First-principles data

Formula  System  Functional  Remark  Log10 of the rate constant of crossing the barrier in s⁻¹ (from the adsorbed state, 300 °C)  Log10 of the rate constant of crossing the barrier in s⁻¹ (from the adsorbed state, 400 °C)
(101) surface of α-cristobalite SiO2 with 4.9 Q³ silanols per nm²  reaction O-SiH3* + MeNH2 → O-SiH2(NHMe)* + H2 (co-reactant's ligand exchange; following O-H* + SiH3(NiPr2) → O-SiH3* + HNiPr2; the grafted Si is bonded to one O of the surface), simulation cell of area 1.63 nm²  transition-state theory on RPBE//r2SCAN+rVV10  r2SCAN+rVV10 missed its lab check on barriers; a higher saddle may lie on the way  -0.5  1.1